First-principles data

At the DFT-LDA level, the (100) surface of SrNi2Ge2 (space group I4/mmm) (12.4 Å film) (remark: doubtful: it includes the strain energy of another functional's geometry) shows a surface energy of 1.30 J/m2.